Calculated properties

ditantalum silicide (I4/mcm, no. 140), neutral point defect N_i, 24-atom cell / DFT (r2SCAN) / largest displacement magnitude among host-lattice atoms: 0.080 Å
quartz (silica) (P3_121, no. 152), (0001) surface, 7.3 Å film / HSE06@PBE / calculated bandgap energy: 5.5 eV [experiment: bulk SiO2 (α-quartz, P3121): band gap = 8.9 eV]
AlZr2(101) (I4/mcm, no. 140), 8.5 Å film / DFT (PBE) / specific surface energy: 1.6 J/m²
WGeSi (Amm2, no. 38), point defect Bi_Ge (next to 5 Ge and 5 W), 1 in 8 / DFT (PBEsol) / energy of substitution: 2.8 eV
ordered W0.5Mo0.5S2 (R3m, no. 160), point defect In_Mo, 1 in 4 / DFT (PBE) (remark: doubtful: it includes the strain energy of another functional's geometry) / energy of substitution: 5.5 eV
AgCu3SO (R3m, no. 160) / PBE+U (remark: doubtful: it relaxed to a cell whose proportions differ from the given one's by over 8%) / CBM effective mass: 0.53 m₀
gamma-brass Cd8Au5, neutral point defect Au_i, 26-atom cell / DFT (r2SCAN) (remark: doubtful) / DOS within ~0.4 eV of EF: 0.212 states/eV per atom
wurtzite MgTe (P63mc), (10-10) surface, 16.0 Å film / DFT (r2SCAN) (remark: doubtful: it includes the strain energy of another functional's geometry) / specific surface energy: 0.4 J/m²
cadmium oxide (Imm2, no. 44), under -1% of biaxial strain in the (110) plane / DFT (PBE) / calculated energy gap between occupied and unoccupied states: 0.000 eV
ordered HfNI0.5Br0.5, 2D slab / DFT (PBE) (remark: doubtful) / electron affinity χ: 4.4 eV
WNb(010) (Cmme, no. 67), 4.6 Å film / DFT (PBEsol) (remark: doubtful: it includes the strain energy of another functional's geometry) / specific surface energy: 3.1 J/m²
pyrite-type zinc diselenide / HSE06@PBE / calculated direct band gap: 1.775 eV
NiPdFe(010) (Imm2, no. 44), 5.3 Å film / MACE-MPA-0 (machine-learned potential) / specific surface energy: 2.0 J/m²
Ru3LaSiSb(11-20) (P-6m2, no. 187), 11.5 Å film / DFT (PBE) (remark: doubtful: it includes the strain energy of another functional's geometry) / specific surface energy: 1.3 J/m²
InGaS2 (P-3m1), sheet, 3 layers / rev-vdW-DF2 / calculated direct band gap: 1.245 eV
calcium diantimonide(100) (Cmcm, no. 63), 4.6 Å film / DFT (PBE) (remark: doubtful: the gap is so narrow that the bands may be crossed or inverted) / calculated direct band gap: 0.337 eV